## Cu3Ag4 [I4mm]
r2SCAN meta-GGA results
ρλ along the worst axis: 9.72 ×10⁻¹⁶ Ω m²

## K2Ba2NpO6 [C2/m]
r2SCAN meta-GGA results
formation energy: -2.74 eV per atom

## Y3Ru2Zn9 [Immm]
r2SCAN meta-GGA results
orbital-resolved DOS at EF for Y 4d (eV⁻¹ per Y atom): 1.12
orbital-resolved DOS at EF for Ru 4d (eV⁻¹ per Ru atom): 0.93
orbital-resolved DOS at EF for Zn 3d (eV⁻¹ per Zn atom): 0.016

## Li2AcPuF8 [I-4]
r2SCAN+U results
net spin moment: 0.42 μB/atom

## C3H9ClN4O7 [P-1]
r2SCAN + SOC results
r2SCAN gap with SOC: 2.72 eV

## La2CoAgN [P4/mmm]
r2SCAN meta-GGA results
ε2 at 0.5 eV excluding the intraband (Drude) term: 33
ε2 at 0.75 eV excluding the intraband (Drude) term: 28
ε2 at 1 eV excluding the intraband (Drude) term: 29
ε2 at 1.25 eV excluding the intraband (Drude) term: 26
ε2 at 1.5 eV excluding the intraband (Drude) term: 18
ε2 at 2 eV excluding the intraband (Drude) term: 16

## Zn [C2/m]
r2SCAN meta-GGA results
density of electronic states at εF: 0.19 per eV per atom

## Mg4CoIn [Immm]
r2SCAN meta-GGA results
⟨q_Bader⟩(Mg): 1.41 e
⟨q_Bader⟩(Co): -2.88 e
⟨q_Bader⟩(In): -2.77 e

## Mg2NiAuN [P4/mmm]
r2SCAN meta-GGA results
ε2 at 0.5 eV excluding the intraband (Drude) term: 84
ε2 at 0.75 eV excluding the intraband (Drude) term: 48
ε2 at 1 eV excluding the intraband (Drude) term: 27
ε2 at 1.25 eV excluding the intraband (Drude) term: 22
ε2 at 1.5 eV excluding the intraband (Drude) term: 23
ε2 at 2 eV excluding the intraband (Drude) term: 19

## Cu3Si [I4/mmm]
r2SCAN meta-GGA results
ε2 at 0.5 eV excluding the intraband (Drude) term: 54
ε2 at 0.75 eV excluding the intraband (Drude) term: 37
ε2 at 1 eV excluding the intraband (Drude) term: 30
ε2 at 1.25 eV excluding the intraband (Drude) term: 32
ε2 at 1.5 eV excluding the intraband (Drude) term: 19
ε2 at 2 eV excluding the intraband (Drude) term: 8.2

## Ni5Cu4 [I4/mmm]
r2SCAN meta-GGA results
net spin moment: 0.29 μB/atom

## Ta2MoPt [P4/mmm]
r2SCAN meta-GGA results
colour parameter L*: 84
CIE a*: 0.00
b* coordinate in CIELAB colour space: 4
colour coordinate C* (CIELAB): 4